{"formula": "MgCuCsS₂", "sg": "I4̄m2, no. 119", "case": "bands: hse06, direction: fastest, kelvin: 300, field: 100, length: 50", "xc": "ensemble Monte Carlo (on r²SCAN's valleys corrected by HSE06)", "maximum drift velocity of electrons [10⁷ cm/s]": 1.11, "field at which electrons reach 90% of their maximum velocity [kV/cm]": 99, "field at the electrons' peak velocity [kV/cm]": 140, "fall of the electrons' velocity between the field of its maximum and twice that field [%]": 25, "drift velocity of electrons at 100 kV/cm [10⁷ cm/s]": 1.01, "mean energy of electrons at 100 kV/cm [eV]": 0.145}
{"formula": "Hg₂SrSe₂S", "sg": "Cmc2₁, no. 36", "case": "bands: hse06, direction: fastest, kelvin: 300, field: 100, length: 50, deformation: 0.5", "xc": "ensemble Monte Carlo (on r²SCAN's valleys corrected by HSE06, with an input set by hand)", "remark": "with an input chosen by hand, with imaginary phonons left out, with the atoms held under strain", "maximum drift velocity of electrons [10⁷ cm/s]": 1.07, "field at which electrons reach 90% of their maximum velocity [kV/cm]": 43, "field at the electrons' peak velocity [kV/cm]": 54, "fall of the electrons' velocity between the field of its maximum and twice that field [%]": 36, "drift velocity of electrons at 100 kV/cm [10⁷ cm/s]": 0.73, "mean energy of electrons at 100 kV/cm [eV]": 0.741}
{"formula": "Ag2ZnSiO4", "sg": "Pc", "xc": "ensemble Monte Carlo (on r²SCAN's valleys corrected by HSE06)", "maximum drift velocity of electrons [10⁷ cm/s]": 2.21, "mean energy of electrons at 100 kV/cm [eV]": 0.055, "mean velocity of electrons over their first 50 nm at 100 kV/cm [10⁷ cm/s]": 0.82, "drift velocity of electrons at 100 kV/cm [10⁷ cm/s]": 0.86}
{"formula": "SrZn2O3", "sg": "Cmc21", "case": "bands: hse06, direction: fastest, kelvin: 300, field: 100, length: 50", "xc": "ensemble Monte Carlo (on r²SCAN's valleys corrected by HSE06)", "maximum drift velocity of electrons [10⁷ cm/s]": 2.17, "field at which electrons reach 90% of their maximum velocity [kV/cm]": 310, "field at the electrons' peak velocity [kV/cm]": 390, "fall of the electrons' velocity between the field of its maximum and twice that field [%]": 31, "drift velocity of electrons at 100 kV/cm [10⁷ cm/s]": 0.98, "mean energy of electrons at 100 kV/cm [eV]": 0.053}
{"formula": "NbInO₄", "sg": "P2/c, no. 13", "case": "bands: hse06, direction: fastest, kelvin: 300, field: 300, length: 50, height: 0.6", "xc": "ensemble Monte Carlo (on r²SCAN's valleys corrected by HSE06, with an input set by hand)", "remark": "with an input chosen by hand, with couplings borrowed from higher states", "maximum drift velocity of electrons [10⁷ cm/s]": 1.27, "field at which electrons reach 90% of their maximum velocity [kV/cm]": 1100, "fall of the electrons' velocity between the field of its maximum and twice that field [%]": 20, "drift velocity of electrons at 300 kV/cm [10⁷ cm/s]": 0.64, "mean energy of electrons at 300 kV/cm [eV]": 0.055, "mean velocity of electrons over their first 50 nm at 300 kV/cm [10⁷ cm/s]": 0.63}
{"formula": "In₂Si₂O₇", "sg": "C2/m, no. 12", "xc": "ensemble Monte Carlo (on r²SCAN's valleys corrected by HSE06)", "maximum drift velocity of electrons [10⁷ cm/s]": 2.25, "field at which electrons reach 90% of their maximum velocity [kV/cm]": 550, "electron mobility along the field by Monte Carlo [cm²/(V s)]": 100, "mean energy of electrons at 300 kV/cm [eV]": 0.090, "mean velocity of electrons over their first 50 nm at 300 kV/cm [10⁷ cm/s]": 1.40, "drift velocity of electrons at 300 kV/cm [10⁷ cm/s]": 1.45}
{"formula": "CdAs₂", "sg": "I4₁22, no. 98", "case": "bands: hse06, direction: fastest, kelvin: 300, field: 100, length: 50, alpha: 1.41", "xc": "ensemble Monte Carlo (on r²SCAN's valleys corrected by HSE06, with an input set by hand)", "remark": "with an input chosen by hand, with couplings borrowed from higher states", "maximum drift velocity of electrons [10⁷ cm/s]": 0.93, "field at which electrons reach 90% of their maximum velocity [kV/cm]": 12, "fall of the electrons' velocity between the field of its maximum and twice that field [%]": 15, "mean velocity of electrons over their first 50 nm at 100 kV/cm [10⁷ cm/s]": 2.39, "electron mobility along the field by Monte Carlo [cm²/(V s)]": 880}
{"formula": "MgZn2Se3", "sg": "Cc", "case": "bands: hse06, direction: fastest, kelvin: 300, field: 100, length: 50, mass: 0.175, screening: 0.072, height: 0.9", "xc": "ensemble Monte Carlo (on r²SCAN's valleys corrected by HSE06, with an input set by hand)", "remark": "with an input chosen by hand", "maximum drift velocity of electrons [10⁷ cm/s]": 1.61, "field at which electrons reach 90% of their maximum velocity [kV/cm]": 49, "field at the electrons' peak velocity [kV/cm]": 63, "fall of the electrons' velocity between the field of its maximum and twice that field [%]": 32, "drift velocity of electrons at 100 kV/cm [10⁷ cm/s]": 1.28, "mean energy of electrons at 100 kV/cm [eV]": 0.693}
{"formula": "WZn₃N₄", "sg": "Pmn2₁, no. 31", "xc": "ensemble Monte Carlo (on r²SCAN's valleys corrected by HSE06)", "maximum drift velocity of electrons [10⁷ cm/s]": 0.60, "field at which electrons reach 90% of their maximum velocity [kV/cm]": 1200, "electron mobility along the field by Monte Carlo [cm²/(V s)]": 27, "mean energy of electrons at 100 kV/cm [eV]": 0.081, "mean velocity of electrons over their first 50 nm at 100 kV/cm [10⁷ cm/s]": 0.20, "drift velocity of electrons at 100 kV/cm [10⁷ cm/s]": 0.21}
{"formula": "BaCu2Se2", "sg": "I4/mmm", "xc": "ensemble Monte Carlo (on r²SCAN's valleys corrected by HSE06)", "remark": "still rising where the simulation ends", "maximum drift velocity of electrons [10⁷ cm/s]": 0.87}
{"formula": "PbSbO₂I", "sg": "I4mm, no. 107", "xc": "ensemble Monte Carlo (on r²SCAN's valleys corrected by HSE06)", "maximum drift velocity of electrons [10⁷ cm/s]": 0.973, "field at which electrons reach 90% of their maximum velocity [kV/cm]": 300, "electron mobility along the field by Monte Carlo [cm²/(V s)]": 46, "mean energy of electrons at 100 kV/cm [eV]": 0.046, "mean velocity of electrons over their first 50 nm at 100 kV/cm [10⁷ cm/s]": 0.38, "drift velocity of electrons at 100 kV/cm [10⁷ cm/s]": 0.39}
{"formula": "CdBa₂As₂", "sg": "Cmc2₁, no. 36", "xc": "ensemble Monte Carlo (on r²SCAN's valleys corrected by HSE06)", "maximum drift velocity of electrons [10⁷ cm/s]": 1.10, "field at which electrons reach 90% of their maximum velocity [kV/cm]": 18, "electron mobility along the field by Monte Carlo [cm²/(V s)]": 630, "mean velocity of electrons over their first 50 nm at 100 kV/cm [10⁷ cm/s]": 2.09}
{"formula": "Al₂CaO₄", "sg": "P2₁/m, no. 11", "xc": "ensemble Monte Carlo (on r²SCAN's valleys corrected by HSE06)", "remark": "still rising where the simulation ends", "maximum drift velocity of electrons [10⁷ cm/s]": 1.25}
{"formula": "ordered Ga₀.₅Al₀.₅N", "sg": "P3m1, no. 156", "case": "bands: hse06, direction: fastest, kelvin: 300, field: 300, length: 50, alpha: 0.52", "xc": "ensemble Monte Carlo (on r²SCAN's valleys corrected by HSE06, with an input set by hand)", "remark": "with an input chosen by hand", "maximum drift velocity of electrons [10⁷ cm/s]": 2.79, "field at which electrons reach 90% of their maximum velocity [kV/cm]": 210, "field at the electrons' peak velocity [kV/cm]": 310, "fall of the electrons' velocity between the field of its maximum and twice that field [%]": 31, "drift velocity of electrons at 300 kV/cm [10⁷ cm/s]": 2.79, "mean energy of electrons at 300 kV/cm [eV]": 0.414}
{"formula": "pyrite-type ZnSe₂", "case": "bands: hse06, direction: fastest, kelvin: 300, field: 100, length: 50, deformation: 0.5", "xc": "ensemble Monte Carlo (on r²SCAN's valleys corrected by HSE06, with an input set by hand)", "remark": "with an input chosen by hand, with couplings borrowed from higher states", "maximum drift velocity of electrons [10⁷ cm/s]": 0.54, "field at which electrons reach 90% of their maximum velocity [kV/cm]": 82, "fall of the electrons' velocity between the field of its maximum and twice that field [%]": 10, "drift velocity of electrons at 100 kV/cm [10⁷ cm/s]": 0.52, "mean energy of electrons at 100 kV/cm [eV]": 0.097, "mean velocity of electrons over their first 50 nm at 100 kV/cm [10⁷ cm/s]": 0.53}
{"formula": "TaCu₂KS₄", "sg": "Ama2, no. 40", "xc": "ensemble Monte Carlo (on r²SCAN's valleys corrected by HSE06)", "remark": "with couplings borrowed from higher states, still rising where the simulation ends", "maximum drift velocity of electrons [10⁷ cm/s]": 0.30}
{"formula": "ZnMg₂O₃", "sg": "P3̄m1, no. 164", "xc": "ensemble Monte Carlo (on r²SCAN's valleys corrected by HSE06)", "maximum drift velocity of electrons [10⁷ cm/s]": 2.39, "field at which electrons reach 90% of their maximum velocity [kV/cm]": 520, "electron mobility along the field by Monte Carlo [cm²/(V s)]": 220, "mean energy of electrons at 300 kV/cm [eV]": 0.084, "mean velocity of electrons over their first 50 nm at 300 kV/cm [10⁷ cm/s]": 1.60, "drift velocity of electrons at 300 kV/cm [10⁷ cm/s]": 1.65}
{"formula": "sulvanite NbCu₃Se₄", "sg": "P4̄3m, no. 215", "xc": "ensemble Monte Carlo (on r²SCAN's valleys corrected by HSE06)", "maximum drift velocity of electrons [10⁷ cm/s]": 0.35, "field at which electrons reach 90% of their maximum velocity [kV/cm]": 57, "electron mobility along the field by Monte Carlo [cm²/(V s)]": 99, "mean energy of electrons at 20 kV/cm [eV]": 0.047, "mean velocity of electrons over their first 50 nm at 20 kV/cm [10⁷ cm/s]": 0.16, "drift velocity of electrons at 20 kV/cm [10⁷ cm/s]": 0.168}
{"formula": "Zn₄B₆O₁₃", "sg": "I4̄3m, no. 217", "case": "bands: hse06, direction: fastest, kelvin: 300, field: 300, length: 50, mass: 0.335, alpha: 0.47", "xc": "ensemble Monte Carlo (on r²SCAN's valleys corrected by HSE06, with an input set by hand)", "remark": "with an input chosen by hand, still rising where the simulation ends", "maximum drift velocity of electrons [10⁷ cm/s]": 2.40}
{"formula": "orthorhombic GaLiS₂", "case": "bands: hse06, direction: fastest, kelvin: 300, field: 100, length: 50, height: 0.55", "xc": "ensemble Monte Carlo (on r²SCAN's valleys corrected by HSE06, with an input set by hand)", "remark": "with an input chosen by hand", "maximum drift velocity of electrons [10⁷ cm/s]": 1.339, "field at which electrons reach 90% of their maximum velocity [kV/cm]": 140, "field at the electrons' peak velocity [kV/cm]": 210, "fall of the electrons' velocity between the field of its maximum and twice that field [%]": 27, "drift velocity of electrons at 100 kV/cm [10⁷ cm/s]": 1.04, "mean energy of electrons at 100 kV/cm [eV]": 0.072}
{"formula": "RhAs₂", "sg": "P2₁/c, no. 14", "case": "bands: r2scan, direction: fastest, kelvin: 300, field: 100, length: 50", "xc": "Monte Carlo on r²SCAN's valleys", "maximum drift velocity of electrons [10⁷ cm/s]": 0.46, "field at which electrons reach 90% of their maximum velocity [kV/cm]": 87, "drift velocity of electrons at 100 kV/cm [10⁷ cm/s]": 0.42, "mean energy of electrons at 100 kV/cm [eV]": 0.130, "mean velocity of electrons over their first 50 nm at 100 kV/cm [10⁷ cm/s]": 0.45, "electron mobility along the field by Monte Carlo [cm²/(V s)]": 320}
{"formula": "TaCuRb₂Se₄", "sg": "Fddd, no. 70", "xc": "ensemble Monte Carlo (on r²SCAN's valleys corrected by HSE06)", "remark": "still rising where the simulation ends", "maximum drift velocity of electrons [10⁷ cm/s]": 0.27}
{"formula": "CuYBaSe₃", "sg": "Cmcm, no. 63", "case": "bands: hse06, direction: fastest, kelvin: 300, field: 100, length: 50, deformation: 3", "xc": "ensemble Monte Carlo (on r²SCAN's valleys corrected by HSE06, with an input set by hand)", "remark": "with an input chosen by hand", "maximum drift velocity of electrons [10⁷ cm/s]": 0.70, "field at which electrons reach 90% of their maximum velocity [kV/cm]": 130, "field at the electrons' peak velocity [kV/cm]": 190, "fall of the electrons' velocity between the field of its maximum and twice that field [%]": 25, "drift velocity of electrons at 100 kV/cm [10⁷ cm/s]": 0.52, "mean energy of electrons at 100 kV/cm [eV]": 0.068}
{"formula": "chalcopyrite CdGeP2", "sg": "I-42d", "case": "bands: hse06, direction: fastest, kelvin: 300, field: 100, length: 50, height: 0.45", "xc": "ensemble Monte Carlo (on r²SCAN's valleys corrected by HSE06, with an input set by hand)", "remark": "with an input chosen by hand", "maximum drift velocity of electrons [10⁷ cm/s]": 1.937, "field at which electrons reach 90% of their maximum velocity [kV/cm]": 6.9, "field at the electrons' peak velocity [kV/cm]": 9.7, "fall of the electrons' velocity between the field of its maximum and twice that field [%]": 34, "drift velocity of electrons at 100 kV/cm [10⁷ cm/s]": 0.62, "mean energy of electrons at 100 kV/cm [eV]": 0.544}